With HSE06 on r²SCAN geometries, we obtain for an In atom (neighbours O at 2.07, 2.11, 2.22 and 2.36 Å; nearest metal Zn at 2.91 Å; 1.77 Å from the defect) with the most spin in its sphere at an O vacancy (charge +1; the missing O was bonded to 1 In and 3 Zn; nearest metals In at 1.8 Å, Zn at 2.2 Å, Zn at 2.4 Å, Zn at 2.5 Å and Ga at 3.5 Å) in amorphous InGaZnO4 cooled from the melt at 270 K/ps (remark: a learned potential made the glass; it may ionize in a larger cell; this form is never the stable one in HSE06) a net s spin on the atom (in its PAW sphere) of 0.128 electrons, a net p spin on the atom (in its PAW sphere) of 0.066 electrons and a net d spin on the atom (in its PAW sphere) of 0.012 electrons.